FeTeSe (#31) was studied in DFT-PBEsol (remark: without LO-TO splitting), where its highest phonon wavenumber at q = 0 (without LO–TO splitting) equals 295 1/cm.

Within PET-MAD-S 1.6 (machine-learned potential), Li4OBr2 (I4/mmm) (+1.5% uniaxial strain along [110]) (remark: without LO-TO splitting) is found to have a highest phonon wavenumber at q = 0 (without LO–TO splitting) of 538 1/cm.

moncheite (PtTe2) (ε_[11-20] = -0.5%, uniaxial) was studied in DFT-PBEsol (remark: without LO-TO splitting), where its highest phonon wavenumber at q = 0 (without LO–TO splitting) equals 171 1/cm.

Cd4HgTe5 (R3m) (+1.5% shear strain between [11-20] and [0001]) was studied in Stillinger-Weber (force field) (remark: without LO-TO splitting), where its highest phonon wavenumber at q = 0 (without LO–TO splitting) equals 203 1/cm.

Zr2Cd (P63/mmc) (on the lattice of Zr2In) was studied in DFT (r2SCAN) (remark: without LO-TO splitting), where its highest phonon wavenumber at q = 0 (without LO–TO splitting) equals 174 1/cm.

Within DFT (r2SCAN), GeSn3 (#122) (remark: without LO-TO splitting) is found to have a highest phonon wavenumber at q = 0 (without LO–TO splitting) of 226 1/cm.

Within DFT (r2SCAN), ScTaN2O (Ima2) (remark: without LO-TO splitting) is found to have a highest phonon wavenumber at q = 0 (without LO–TO splitting) of 936 1/cm.

SeO2 (P42/mbc) (+1.5% shear strain between [110] and [001]) was studied in SevenNet-0+D3(BJ) (machine-learned potential) (remark: without LO-TO splitting), where its highest phonon wavenumber at q = 0 (without LO–TO splitting) equals 858 1/cm.